| Crystal | Space group | Case | Method | Remark | Computed band gap [eV] | observed |
|---|---|---|---|---|---|---|
| Hf2ZrTiSe8 | P2 | - | LDA | doubtful: the gap is so narrow that the bands may be crossed or inverted | 0.08 | - |
| ordered PtS$_{0.75}$Se$_{1.25}$ | Pm, no. 6 | - | vdW-DF-cx | doubtful: the gap is so narrow that the bands may be crossed or inverted | 0.04 | - |
| rammelsbergite (NiAs$_{2}$) | Pnnm, no. 58 | (100)-oriented surface, slab thickness = 9.5 Å | r²SCAN+rVV10 | - | 0.00 | bulk NiAs2 (β, rammelsbergite, marcasite type, Pnnm): band gap = 0.05 eV (ceramic, approximate thermal gap from 400-500 K data, sintered sample, resistivity versus temperature) |
| Zr$_{2}$NiCu (001) surface | P2$_{1}$/m, no. 11 | slab thickness = 11.9 Å | HSEsol+SOC | - | 0.00 | - |
| Hf$_{2}$In$_{5}$ (100) surface | P4/mbm, no. 127 | slab thickness = 5.1 Å | HSE06 | - | 0.00 | - |
| CaLaZn | I4mm | (110) surface, 7.6 Å film | HSE06 | - | 0.00 | - |
| FeNi$_{3}$P$_{2}$ (110) surface | C2/c, no. 15 | slab thickness = 13.5 Å | HSE12s | - | 0.00 | - |
| GeC3 | P-4m2 | - | PBEsol | - | 1.16 | - |